Simulation summary

Q: What does DFT (r2SCAN) give for AuCaO2 (space group C2/m)?
A: The effective mass m_n* for electrons 7° away from [101] is 0.27 m₀, the electron effective mass along b is 0.42 m₀ and the effective mass m_n* for electrons 30° away from [10−1] is 1.7 m₀.

Q: What does DFT (r2SCAN) give for Al7AuBa2 (space group P4mm)?
A: The CIE L* is 81, the a* coordinate in CIELAB color space is -1, the CIELAB b* is 1 and the CIELAB chroma C* is 1.

Q: What does DFT (r2SCAN) give for VAg2SrS4 (space group I222)?
A: The average volume of silver atoms by Bader partitioning is 20.2 Å3, the average volume of strontium atoms by Bader partitioning is 19.4 Å3, the average volume of vanadium atoms by Bader partitioning is 10.3 Å3 and the average volume of sulfur atoms by Bader partitioning is 26.8 Å3.

Q: What does DFT (r2SCAN) give for ZnTl2Rb2F6 (space group C2/m)?
A: The hole effective mass along [010] is 2.0 m₀, the hole eff. mass (17° from [101]) is 2.3 m₀ and the hole eff. mass (12° from [10−1]) is 19 m₀.

Q: What does r2SCAN+rVV10 give for C15H5BBr2Cl4F2N2O (space group P-1)?
A: The avg. Bader charge (C) is 0.24 e, the avg. Bader charge (H) is 0.07 e, the avg. Bader charge (B) is 2.44 e, the avg. Bader charge (O) is -1.20 e, the avg. Bader charge (N) is -1.48 e and the avg. Bader charge (Br) is 0.05 e.

Q: What does DFT (r2SCAN) give for Pd2Hf2Mg (space group P4/mbm)?
A: The ΔH_f is -0.6 eV/atom.

Q: What does DFT (r2SCAN) give for In2Au5Sb2 (space group P-3m1)?
A: The minimum Au–Au interatomic distance is 2.78 Å, the shortest Au–In bond length is 2.80 Å and the shortest Au–Sb bond length is 2.84 Å.

Q: What does DFT (r2SCAN) give for Mn2Al3Si (space group Fd-3m)?
A: The EFG V_zz (Mn) is -1.19 ×10²¹ V/m², the asymmetry parameter of the electric field gradient at Mn is 0.28, the unsigned quadrupole coupling constant (QCC) of Mn is 9.47 MHz, the highest ν_NQR(Mn) is 2.80 MHz, the EFG V_zz (Al) is -2.74 ×10²¹ V/m² and the asymmetry parameter of the electric field gradient at Al is 0.39.

Task: estimate the DFT (r2SCAN) result for Au4Ag4Cu (space group I4/mmm).
Answer: copper 3d density of states at the Fermi energy per eV per copper atom 0.086, silver 4d density of states at the Fermi energy per eV per silver atom 0.049 and gold 5d density of states at the Fermi energy per eV per gold atom 0.078

Q: What does r2SCAN shifted to the HSE06 gap + SOC give for ZnBiF5 (space group C2/c)?
A: The 589 nm refractive index for polarization 5° off the c-axis is 1.65, the refractive index at 589 nm for light polarized almost perpendicular to the bc plane is 1.68 and the n (E ∥ b, λ = 589 nm) is 1.68.

Q: What does DFT (r2SCAN) give for RuCo2Mo (space group P4/mmm)?
A: The net magnetization is 0.0 μB/atom.

Task: estimate the DFT (r2SCAN) result for RaB12H12 (space group P31c).
Answer: convex hull distance ΔE_hull 0.0 meV per atom, cohesive energy of the solid 4.55 eV/atom, density 2.12 g/cm^3 and ΔE_f with SOC -0.394 eV/atom